Computed values

TM predicts that titanium vanadium boride (Ti$_{3}$VB$_{4}$) (space group Cm) (-0.75% uniaxial strain along [100]) has a N(E) within ~0.2 eV of E$_{F}$ of 0.484 states/eV per atom. TM gives the Sc-Ag-Al compound Sc$_{5}$Ag$_{4}$Al (space group P4/mmm) (+1.5% biaxial strain in the (100) plane) a N(E) within ~0.2 eV of E$_{F}$ of 0.740 states/eV per atom.